DFT results

Crystal & System & Method & Remark & Minimum Cr–O_carboxyl bond distance [Å] & max r(Cr–O) for bound carboxyl O [Å] & r_min(Cr–O_water) [Å] & Longest Cr–OH2 bond length [Å] \\
\hline
aqueous [Cr(C2O4)2(H2O)2]⁻ & octahedral, quartet, ligand bound by 4 carboxyl O; ligand, in any protonation state: oxalate & B3LYP-D4/C-PCM with no outer waters & a structure keeps a stray imaginary mode & 1.953 & 1.968 & 2.053 & 2.060 \\